Simulation summary

Formula & Symmetry & System & Functional & Remark & Result \\
\hline
gas-phase reaction Al(N(CH3)2)F2 → AlHF2 + CH3NCH2 & - & - & optB88-vdW//PBE0-D3(BJ) & not checked against measurements & ΔrH(298 K) 162.6 kJ mol⁻¹ \\
the gas-phase dissociative electron attachment e⁻ + SiHF2I → SiF2I⁻ + H & - & - & r²SCAN-D4//ωB97X-D3(BJ) & not checked against measurements & thermochemical reaction threshold ΔE(0 K) 1.08 eV \\
the first intermediate in the aqueous cleavage of the Si-O bond of Si(OH)3-OHf(OH)3 (a cluster model of a silicate of Hf) by HF with H3O⁺ & - & 3 further explicit waters, etchant at 1 mol/L, its parts already together, associative path; at this point: adduct & ωB97M-V/SMD//B3LYP-D4 & - & bond order (Wiberg) of the Si–O linkage to the departing fragment 0.69; intrinsic atomic orbital partial charge on the central silicon atom 1.90 e; IAO charge on the leaving O -0.90 e; Wiberg bond index of the newly formed Si–F bond 0.43 \\
clean Si(001)-2×1 at an in-plane strain of −3.0% & - & reaction P (second layer) + Si (top layer) → P (top layer) + Si (second layer) (direct exchange between the top two layers; the two bonded atoms swap places directly, with no adatom or vacancy to help), 2.22 nm² surface cell & transition-state theory on rev-vdW-DF2//r²SCAN+rVV10 & not checked against measurements & log10 of the rate constant in s⁻¹ at 400 °C 5.4; log10 of the rate constant in s⁻¹ at 600 °C 7.2; log10 of the rate constant in s⁻¹ at 800 °C 8.4; log10 of the rate constant in s⁻¹ at 1000 °C 9.2 \\
monoclinic HfO2 & P21/c & interstitial Ti, net spin 0 μB at charge +4 and 1 μB at charge +3 & HSE06 + one-dimensional multiphonon theory & from an extrapolated curve; other routes probably dominate; such values missed their lab check badly, and real capture can be far faster & direct nonradiative multiphonon electron capture cross section at T = 300 K, initial charge state +4 2.9e-24 cm²; direct nonradiative multiphonon electron capture cross section at T = 450 K, initial charge state +4 5e-23 cm²; Cn (300 K, direct multiphonon capture, defect charge q = +4 before capture) 2.7e-17 cm³/s; Ea of the electron capture cross section around 300 K, defect initially in charge state +4 0.14 eV \\
short-circuited Pt(001)/BaTiO3(001)/Pt(001) capacitor with a tetragonal P4mm film & - & 16 cation planes thick, ending in TiO2 below and BaO above, fcc Pt strained to fit the film, abrupt single-domain model, polarized toward the top interface, reached by spontaneous reversal from the opposite polarity, at the interface that the polarization points away from & r²SCAN+rVV10 & not checked against measurements & distance along the interface normal from the film's last cations to the 1st electrode layer 2.18 angstrom; rumpling of the electrode's first atomic plane 0.00 angstrom; Bader charge per unit area of the electrode half nearer the interface 0.49 e/nm²; average net charge on the film's outermost oxygen atoms from Bader analysis -1.14 e; height of the film's outermost O atom relative to its last cation plane 0.07 angstrom \\
wurtzite aluminum nitride & - & vacancy-C pair (Vac_Al–C_N), charge -1, spin 1/2, about Cs symmetry, nucleus: Al with 4 N at 1.87 to 1.89 Å, 1.87 Å from the atom with the most spin, mean of 2 alike & HSE06 hybrid DFT & this charge is never the stable one & aluminum-27 nuclear quadrupole coupling eQV_zz/h -3.57 MHz; ηQ 0.76; site spin magnetisation (Voronoi-cell integration) 0.000 electrons; site-projected net spin of s character (PAW sphere) -0.003 electrons; p-projected spin magnetization within the atom's PAW sphere -0.005 electrons; Nd↑ − Nd↓ in the atom's PAW sphere 0.004 electrons \\
wurtzite Al0.67Sc0.33N with Y on 16.7% of the cation sites & - & (0001) film at +3% biaxial strain, one quasi-random Al24Sc16Y8N48 cell & r²SCAN+rVV10 & not checked against measurements; functionals disagree widely & static dielectric constant perpendicular to c at fixed strain 11.32; static relative permittivity εr along c at constant strain 20.76 \\
a-Ga2O3 & - & Ga atom (neighbours O at 1.92, 1.96, 1.97, 2.09, 2.14 and 2.17 Å; nearest metal Ga at 3.08 Å; 4.97 Å from the defect) at interstitial H (charge 0; as a hydroxyl; nearest metals Ga at 2.4 Å, Ga at 2.6 Å, Ga at 2.6 Å, Ga at 3.2 Å and Ga at 3.2 Å) & LAK on r²SCAN geometries & not checked against measurements; a learned potential made the glass; the isotropic part lacks core polarization; this form is never the stable one in HSE06 & a_iso for ⁶⁹Ga 224 MHz; smallest-magnitude principal value of the ⁶⁹Ga hyperfine tensor 219 MHz; ⁶⁹Ga hyperfine coupling Ayy (intermediate-magnitude principal value) 220 MHz; ⁶⁹Ga hyperfine principal value (largest in magnitude) 233 MHz \\
amorphous HfF4 & - & ligand transfer F* + AlCl(CH3)2 → Cl* + AlF(CH3)2, which hands Cl to a top Hf atom (originally bonded to 6 F), 1.39 nm² cell & transition-state theory on RPBE//r²SCAN+rVV10 & r2SCAN+rVV10 missed its lab check on barriers; a barrierless path may exist; a lower path may exist; much of the barrier may be the way back from a partly reacted state; one site of one small amorphous model; the products lie above the transition state & log10 of the rate per empty site in s⁻¹ for gas-phase reactant at 1 Torr crossing the barrier at 350 °C -2.5 \\
gas-phase reaction Te(NiPr2)2 → Te(NHiPr)(NiPr2) + propene & - & - & ωB97M(2)//PBE0-D3(BJ) & not checked against measurements & ΔH_rxn at 298 K 65.2 kJ mol⁻¹ \\
amorphous In-Ga-Zn oxide (In:Ga:Zn = 4:1:1) & - & O atom (bonded to 4 In; 2.82 Å from the defect) at an O vacancy holding two H (charge 0; as two H on metals; the missing O was bonded to 3 In and 1 Zn; nearest metals In at 2.1 Å, In at 2.1 Å, In at 2.1 Å, In at 3.3 Å and In at 3.8 Å) & r2SCAN meta-GGA & not checked against measurements; a learned potential made the glass; includes a lasting rearrangement of the glass; with the core hole its sign may differ & initial-state O 1s core-level binding energy shift relative to the O average in the defect-free film -0.36 eV; initial-state oxygen 1s core-electron binding energy minus that of the same atom without the defect -0.04 eV \\